Simulation summary

* trigonal Mg4Au2Ag3 (P-3m1, #164), Hg-on-Ag substitution (Hg_{Ag}) (14-fold site), 1 in 12: DFT-r2SCAN (remark: doubtful) N(E) within ~0.4 eV of EF 0.252 states/eV per atom
* tetragonal Y2ScGa2 (P4/mbm, #127), In-on-Ga substitution (In_{Ga}), 1 in 12: DFT-PBEsol N(E) within ~0.4 eV of EF 1.038 states/eV per atom
* PtAu2Cu3 (C2/m), neutral Pt-on-Au antisite (site 2 of 3), 36-atom cell: DFT-PBEsol N(E) within ~0.4 eV of EF 0.326 states/eV per atom
* orthorhombic Mg7Pt2Au2 (Imm2, #44), Li-on-Mg substitution (Li_{Mg}) (next to 1 Au, 8 Mg and 3 Pt), 7.14% Li: optB88-vdW N(E) within ~0.4 eV of EF 0.330 states/eV per atom
* tetragonal La2Zn5Al3 (P-4m2, #115): DFT-HSE06 N(E) within ~0.4 eV of EF 0.363 states/eV per atom
* tetragonal Ba2LaPd4Sn3 (P-4m2, #115), neutral vacant Pd site (Vac_{Pd}) (site 2 of 3), 30-atom cell: DFT-PBEsol N(E) within ~0.4 eV of EF 0.639 states/eV per atom
* orthorhombic Mg5Y6Bi (Immm, #71), neutral vacant Mg site (Vac_{Mg}) (site 2 of 3), 24-atom cell: DFT-HSE06 N(E) within ~0.4 eV of EF 0.748 states/eV per atom
* hexagonal Hf4SnAsN2 (P-6m2, #187), neutral vacant Hf site (Vac_{Hf}) (site 2 of 2), 32-atom cell: DFT-PBEsol (remark: doubtful) N(E) within ~0.4 eV of EF 0.336 states/eV per atom
* CaScCu2Ga2 (P-3m1), neutral Cu vacancy, 36-atom cell: r²SCAN+SOC N(E) within ~0.4 eV of EF 0.488 states/eV per atom
* hexagonal SrZn2 (P63/mmc, #194): BEEF-vdW N(E) within ~0.4 eV of EF 0.541 states/eV per atom
* hexagonal Mg7Ga4 (P-6m2, #187), Si-on-Ga substitution (Si_{Ga}) (11-fold site), 1 in 12: r²SCAN+SOC N(E) within ~0.4 eV of EF 0.277 states/eV per atom
* cubic PbNbO3 (Pm-3m, #221): DFT-PBEsol N(E) within ~0.4 eV of EF 0.389 states/eV per atom